First-principles data

Formula  Symmetry  Method  Remark  CBM effective mass [m0]
Ba3Ca2Bi2O2  P-4m2  vdW-DF3-opt2  -  0.19
GaAlNP  Cc  GGA-PBEsol  doubtful  0.33
CuMgZnAlS4  I-4  r²SCAN  -  0.24
K2Na2SnO4  C2/m  r²SCAN  -  0.39
NaGaH4  F-43m  HISS  doubtful  0.50
CsYSe2  P-3m1  MS0  -  0.53
RbBaSbCl6  P312  GGA-PBEsol  -  1.25
Cu2ZnBr4  P-42m  PBEsol+D3(BJ)-ATM  -  0.22